Simulation summary

- the reaction MoO2Cl* → MoO2* + Cl* on Mo/Si-terminated tetragonal MoSi2(110): harmonic transition-state theory on r²SCAN+rVV10//rev-vdW-DF2 (remark: the same calculation in rev-vdW-DF2 missed its lab check on barriers; the barrier may be too low, as DFT didn't follow the whole path; the saddle is mainly another motion than the bond's breaking) log₁₀ of the forward rate constant k<sub>f</sub> (s⁻¹) at 200 °C 3.0, log₁₀ of the forward rate constant k<sub>f</sub> (s⁻¹) at 300 °C 4.7, log₁₀ of the forward rate constant k<sub>f</sub> (s⁻¹) at 400 °C 5.9, log10(k<sub>rev</sub>/s⁻¹) at 300 °C, per site at unit coverages 4.5